Computed values

At the PBE level, WNb₂HfO₈ in Pmmm, no. 47 shows a calculated band gap of 0.0 eV. At the LDA level, AuI in P4₂/ncm, no. 138 shows a calculated band gap of 1.1 eV. Experimentally, bulk AgCl (rock-salt, Fm-3m) has a band gap of 3.2 eV (300 K, indirect). At the HSE06@PBE level, rocksalt AgCl(110) surface (9.6 Å thick film) shows a calculated band gap of 2.4 eV. At the PBE0@PBE level, InGa4AlN6 in P3 shows a calculated band gap of 3.6 eV. At the HSE06@PBE level, HfZrSiGeO8 in Pm shows a calculated band gap of 5.6 eV. At the HSE06@PBE level, SnSi₂Ge₃(010) surface in Imm2, no. 44 (hydrogen-terminated film, 12.0 Å thick) shows a calculated band gap of 1.2 eV. At the HSE06@PBE level, PbSrSn2O6 in P4/mmm shows a calculated band gap of 3.2 eV. At the PBE0@PBE level, GeSi₂N₄ in P2₁/m, no. 11 shows a calculated band gap of 5.7 eV. At the HSE06 level, RuBiO₃ in R3c, no. 161 shows a calculated band gap of 0.0 eV. According to HSE06, ordered Hf₀.₅Zr₀.₅GeO₄ in I-4m2, no. 119 has a calculated band gap of 5.8 eV. According to PBEsol, a (100) surface slab of TiSi (ca. 7 Å thick, outermost titanium exchanged for niobium) has a calculated band gap of 0.0 eV. According to HSE06@PBE, a sheet of InGaSSe in P3m1 (1 layer) has a calculated band gap of 2.2 eV.